Computed values

Task: estimate the PBEsol on r2SCAN geometries result for vacancy-mediated molybdenum diffusion in ZrC (No. 225) (substitutional on the Zr site, paired with V_Zr) (remark: not checked against measurements; a lower path may be missing; activation energies built on it missed their lab check).
Answer: migration barrier in all three dimensions 5.78 eV and highest transition-state energy among the impurity hops, referenced to the ground-state impurity–vacancy complex 5.78 eV

Task: estimate the optB86b-vdW on r2SCAN geometries result for vacancy-mediated calcium diffusion in NbSi2 (No. 180) (substitutional on the Si site, paired with V_Si) (remark: not checked against measurements; activation energies built on it missed their lab check).
Answer: energy barrier for migration parallel to [001] 1.80 eV, upper-bound activation energy for migration in three dimensions 2.11 eV and highest transition-state energy among the impurity hops, referenced to the ground-state impurity–vacancy complex 1.68 eV

Q: What does r²SCAN give for beryllium interstitial migration in TiAlN2 (No. 141) (alloy with an ordered atomic arrangement) (remark: not checked against measurements)?
A: The energy barrier for migration parallel to [001] is 1.49 eV, the migration barrier in all three dimensions is 1.74 eV and the solution energy at the highest saddle point, relative to bulk Be is 6.07 eV.

Q: What does r²SCAN give for chromium interstitial migration in Mo2C (No. 60) (cell edges ordered a < c < b) (remark: not checked against measurements)?
A: The energy barrier for migration parallel to [001] is 0.87 eV, the migration barrier in all three dimensions is 1.22 eV and the solution energy at the highest saddle point, relative to bulk Cr is 5.35 eV.